According to DFT-r2SCAN, the Ba-Pt-Cu-Ga compound BaPtCuGa5 (#44) has an interband part of Im ε(ω) at a photon energy of 3 eV of 11 and an interband part of Im ε(ω) at a photon energy of 5 eV of 6.5.
According to DFT-r2SCAN, the lanthanum cobalt germanide La2CoGe2 (#12) has a cell volume per atom of 23.7 Å3/atom.
At the DFT-r2SCAN level, the Y-Sc compound Y2Sc (#139) shows a bandwidth of hyperbolic dispersion of 0.00 eV and an average imaginary part of the interband relative permittivity (800–2500 nm) of 25.
At the DFT-r2SCAN level, Zn3Rh3O8 (R-3m) shows an elastic stiffness C11 of 302 GPa, an elastic stiffness C12 of 158 GPa, an elastic stiffness C13 of 137 GPa, an elastic stiffness C33 of 250 GPa, an elastic stiffness C44 of 49.8 GPa and an elastic stiffness C14 of 7.7 GPa.
According to DFT-r2SCAN, the Nb-V compound Nb5V (#65) has a density of states at the Fermi energy of 1.17 per eV per atom.
According to DFT-r2SCAN, the La-Mg-Ir compound LaMg4Ir2 (#136) has a real part of the dielectric function at 633 nm of -5.4 and an absorptive part ε2 of the complex permittivity for 633 nm light of 21.
At the r2SCAN+rVV10 level, Ge2SiAs3 (#12) shows a mean Bader charge on germanium atoms of 0.32 e, a mean Bader charge on silicon atoms of 0.72 e and a mean Bader charge on arsenic atoms of -0.46 e.
At the DFT-r2SCAN level, the Ag-Ga-Sn compound AgGa6Sn (#2) shows a plasma frequency of 8.32 eV, a root mean square (RMS) electron velocity on the Fermi surface of 12.2 ×10⁵ m/s, a bulk resistivity × electron mean free path of 9.19 ×10⁻¹⁶ Ω m², a minimum plasma frequency of 7.35 eV, a maximum plasma frequency of 9.08 eV and a ρλ product along the best axis of 7.94 ×10⁻¹⁶ Ω m².